At the harmonic transition-state theory on rev-vdW-DF2 level, the reaction Ru(C2H5)Cp(CO)2* → Ru(CH3CH)Cp(CO)2* + H* on Ru(0001) precovered with 10.1 O per nm² (A = 1.59 nm²) (remark: this method missed its lab check on clean surfaces' barriers; the barrier may be too high, as the path starts above the reactants' lowest state; may be too fast, as any rise to the separated fragments isn't counted) shows a base-10 logarithm of the forward reaction rate constant in s⁻¹ at 200 °C of 1.6, a base-10 logarithm of the forward reaction rate constant in s⁻¹ at 300 °C of 3.4, a base-10 logarithm of the forward reaction rate constant in s⁻¹ at 400 °C of 4.7 and a log10 of the reactive sticking probability at 300 °C, assuming no blocking by the layer of -7.2.